crystal & space group & case & method & remark & result \\
\hline
Sc-Hf-Ir compound Sc2HfIr9 & P4/mmm & neutral N_i center, 24-atom cell & hybrid DFT (HSE06) & - & density of states within about 0.4 eV of the Fermi level 0.492 states/eV per atom \\
SrFe2P4 (strontium iron phosphide) & I4/mmm & Cu_Fe center, 1 in 8 & r2SCAN+rVV10 & doubtful: the average over energy may be far from the value at the Fermi level itself, and can even change the other way & density of states within about 0.4 eV of the Fermi level 0.530 states/eV per atom \\
Zr5TiN6 & P-3m1 & neutral N interstitial, 36-atom cell & mBEEF & - & density of states within about 0.4 eV of the Fermi level 0.314 states/eV per atom \\
HfTa2MoC3 & Cm & - & hybrid DFT (HSE06) & - & density of states within about 0.4 eV of the Fermi level 0.166 states/eV per atom \\
FrGaP (francium gallium phosphide) & Immm & Si_P center, 25% Si & hybrid DFT (HSE06) & - & density of states within about 0.4 eV of the Fermi level 0.243 states/eV per atom \\
W-Pt-In compound WPt6In & P4/mmm & Ga_In center, 1 in 4 & hybrid DFT (HSE06) & - & density of states within about 0.4 eV of the Fermi level 0.475 states/eV per atom \\
AuInSb & F-43m & Bi substituting for Sb, 1 in 8 & hybrid DFT (HSE06) & - & density of states within about 0.4 eV of the Fermi level 0.462 states/eV per atom \\
Ti7AgC8 (titanium silver carbide) & P4/mmm & far pair & HSEsol & - & density of states within about 0.4 eV of the Fermi level 0.173 states/eV per atom \\
CrTi2TaN4 (chromium titanium tantalum nitride) & P2/m & - & r2SCAN-L & - & density of states within about 0.4 eV of the Fermi level 0.519 states/eV per atom; spin polarisation near the Fermi level 10.40 %; largest spin moment on one atom 2.299 μB \\
La-Y-Al compound LaYAl2 & Fm-3m & - & BEEF-vdW & - & density of states within about 0.4 eV of the Fermi level 0.480 states/eV per atom \\
Ti-Ru-Ni-Al compound TiRu4NiAl2 & R-3m & - & hybrid DFT (HSE06) & - & density of states within about 0.4 eV of the Fermi level 0.407 states/eV per atom \\
W-Mo-Pt compound WMo8Pt3 & P2/m & neutral V_Pt center (next to 12 Mo), 24-atom cell & HISS & - & density of states within about 0.4 eV of the Fermi level 0.674 states/eV per atom \\
Co-Ni compound CoNi & P-6m2 & Au_Ni center, 12.5% Au & optPBE-vdW & - & density of states within about 0.4 eV of the Fermi level 1.176 states/eV per atom; spin polarisation near the Fermi level -71.01 %; net spin moment of the cell 17.6 μB; largest spin moment on one atom 1.661 μB \\
L12 Co3V & - & Pb_V center, 1 in 8 & BEEF-vdW & - & density of states within about 0.4 eV of the Fermi level 1.207 states/eV per atom \\
Hf2TiNi4Si4 (hafnium titanium nickel silicide) & Immm & neutral V_Ni center, 33-atom cell & r2SCAN+rVV10 & - & density of states within about 0.4 eV of the Fermi level 0.395 states/eV per atom \\
Ca-Pt-Zn-Ga compound Ca2PtZn3Ga4 & P-4m2 & neutral Ga_Ca center, 30-atom cell & hybrid DFT (HSE06) & - & density of states within about 0.4 eV of the Fermi level 0.355 states/eV per atom \\
CGe3Mo5 & P63/mcm & B_C center, 1 in 4 & hybrid DFT (HSE06) & - & density of states within about 0.4 eV of the Fermi level 0.508 states/eV per atom \\
ordered Hf0.6Zr0.4C & I4/mmm & neutral H_i center, 50-atom cell & DFT (r2SCAN) & - & density of states within about 0.4 eV of the Fermi level 0.131 states/eV per atom \\
As3In6P2Sb & P3m1 & - & DFT (PBEsol) & - & density of states within about 0.4 eV of the Fermi level 0.482 states/eV per atom \\
RuBi2O6 (ruthenium bismuth oxide) & C2/m & Se_Bi center (8-fold site), 1 in 8 & BEEF-vdW & - & density of states within about 0.4 eV of the Fermi level 0.408 states/eV per atom \\
C3In2N3Zr8 & P-3m1 & neutral V_In center, 48-atom cell & HISS & - & density of states within about 0.4 eV of the Fermi level 0.271 states/eV per atom \\
Pt-Pd-Ni compound Pt6PdNi8 & C2/m & neutral Ni_Pt center (site 1 of 2), 30-atom cell & DFT (r2SCAN) & - & density of states within about 0.4 eV of the Fermi level 1.019 states/eV per atom; spin polarisation near the Fermi level -63.12 %; net spin moment of the cell 18.98 μB; largest spin moment on one atom 0.994 μB \\
SrGa3Al4 & P4/mmm & - & DFT (PBEsol) & - & density of states within about 0.4 eV of the Fermi level 0.283 states/eV per atom \\
Cu7Ge (copper germanide) & Fm-3m & neutral V_Cu center (next to 12 Cu), 32-atom cell & DFT (r2SCAN) & - & density of states within about 0.4 eV of the Fermi level 0.269 states/eV per atom \\
Y-Al compound Y3Al2 & P4/mbm & neutral H_i center, 30-atom cell & DFT (PBEsol) & - & density of states within about 0.4 eV of the Fermi level 1.171 states/eV per atom \\
Ra2LaMoO6 (radium lanthanum molybdenum oxide) & I4/mmm & - & r2SCAN+SOC & - & density of states within about 0.4 eV of the Fermi level 0.423 states/eV per atom \\
Hf8NiGe3 (hafnium nickel germanide) & P422 & - & DFT (PBEsol) & doubtful & density of states within about 0.4 eV of the Fermi level 0.794 states/eV per atom \\
Y-Rh-Sn compound YRh2Sn & P4/mmm & Sb_Sn center, 1 in 8 & DFT (PBEsol) & - & density of states within about 0.4 eV of the Fermi level 0.594 states/eV per atom \\
Ba2IrO4 (barium iridium oxide) & I4/mmm & - & DFT (r2SCAN) & - & density of states within about 0.4 eV of the Fermi level 0.460 states/eV per atom \\
Y-Ag-Al compound Y3Ag2Al7 & C2/m & Cd_Al center (6-fold site), 1 in 21 & DFT-LDA & - & density of states within about 0.4 eV of the Fermi level 0.399 states/eV per atom \\
Ta-Ir-Rh-Zn compound TaIrRhZn & I-4m2 & Ga_Zn center, 20% Ga & HISS & - & density of states within about 0.4 eV of the Fermi level 0.221 states/eV per atom \\
NbTi5C6 (niobium titanium carbide) & P-3m1 & - & HISS & - & density of states within about 0.4 eV of the Fermi level 0.133 states/eV per atom \\